Calculated properties

Compound & Space group & Case & Method & Remark & Result \\
\hline
NbS3 & P21/c, No. 14 & P replacing S, site multiplicity 4, Wyckoff letter e, coordinates 0.13 0.07 0.92 & r2SCAN+rVV10 with HSE06 band edges & - & transition level above valence band (+1/0) 0.52 eV; transition level below conduction band (+1/0) 0.58 eV; transition level above valence band (0/-1) 0.93 eV; transition level below conduction band (0/-1) 0.17 eV \\
Dy2ZnS4 & Pnma, No. 62 & H interstitial & r2SCAN with HSE06 band edges & further charges may be stable; 4f levels left out & transition level above valence band (+1/-1) 1.99 eV; transition level below conduction band (+1/-1) 1.33 eV \\
Zn2Si2AsP3 & C2, No. 5 & Al replacing Si & r2SCAN with HSE06 band edges & - & transition level above valence band (0/-1) 0.04 eV; transition level below conduction band (0/-1) 1.86 eV \\
Ba2TiSi2O8 & P4bm & K on Ba's site & r2SCAN with HSE06 band edges & further charges may be stable & transition level above valence band (0/-1) 1.44 eV; transition level below conduction band (0/-1) 4.41 eV \\
MgHg2S3 & Cmc21 & Al on Mg's site & HSE06 & - & transition level above valence band (+1/0) 1.74 eV; transition level below conduction band (+1/0) 0.01 eV \\
C3H3InO6 & P63, No. 173 & missing O atom, Wyck. 6c, x/a = 0.15, y/b = 0.54, z/c = 0.93 & r2SCAN+rVV10 with HSE06 band edges & further charges may be stable & transition level above valence band (+2/0) 2.40 eV; transition level below conduction band (+2/0) 4.40 eV \\
ordered GaSb0.75As0.25 & P-43m, No. 215 & missing Ga atom & r2SCAN+rVV10 with HSE06 band edges & further charges may be stable & transition level above valence band (-1/-2) 0.21 eV; transition level below conduction band (-1/-2) 0.26 eV \\
Ca3WO6 & R-3 & Nb on W's site, site 3b at 0 0 0.5 & HSE06 & further charges may be stable & transition level above valence band (+1/-1) 1.18 eV; transition level below conduction band (+1/-1) 3.69 eV \\
PbTi3O7 & P21/m, No. 11 & interstitial Pb & HSE06 & - & transition level above valence band (+4/+2) 0.92 eV; transition level below conduction band (+4/+2) 2.40 eV \\
SrAgSF & P4/nmm, No. 129 & missing F atom & DD-RSH-CAM & The perfect crystal gains by a distortion that a defect or a carrier set off in another calculation, so it is probably unstable at 0 K, and these numbers are for the undistorted form & transition level above valence band (+1/0) 3.11 eV; transition level below conduction band (+1/0) 0.01 eV \\
rutile GeO2 & P42/mnm, No. 136 & Al replacing Ge & r2SCAN with HSE06 band edges & further charges may be stable & transition level above valence band (0/-1) 0.69 eV; transition level below conduction band (0/-1) 3.05 eV \\
scheelite-type CaMoO4 & - & C replacing O & r2SCAN with HSE06 band edges & further charges may be stable & transition level above valence band (+4/+2) 2.21 eV; transition level below conduction band (+4/+2) 2.67 eV; transition level above valence band (+2/+1) 2.76 eV; transition level below conduction band (+2/+1) 2.12 eV; transition level above valence band (+1/0) 3.17 eV; transition level below conduction band (+1/0) 1.71 eV \\
ZnWO3F2 & Cmcm, No. 63 & Cl replacing O, 8f site, fractional coordinates 0, 0.16, 0.11 & HSE06 & - & transition level above valence band (+1/0) 3.71 eV; transition level below conduction band (+1/0) 1.33 eV \\
paralaurionite (Pb(OH)Cl) & - & C replacing O & HSE06 & further charges may be stable & transition level above valence band (+4/+3) 1.10 eV; transition level below conduction band (+4/+3) 2.69 eV; transition level above valence band (+3/+2) 1.26 eV; transition level below conduction band (+3/+2) 2.52 eV; transition level above valence band (+2/+1) 1.65 eV; transition level below conduction band (+2/+1) 2.13 eV \\
Sc3GaTe6 & Cmc21, No. 36 & interstitial Sc & r2SCAN+rVV10 with HSE06 band edges & further charges may be stable & transition level above valence band (+3/+2) 0.12 eV; transition level below conduction band (+3/+2) 0.94 eV; transition level above valence band (+2/+1) 0.66 eV; transition level below conduction band (+2/+1) 0.39 eV \\
SrCa(CO3)2 & Pmc21, No. 26 & Li replacing Sr & DD-RSH-CAM & further charges may be stable & transition level above valence band (0/-1) 2.60 eV; transition level below conduction band (0/-1) 6.84 eV \\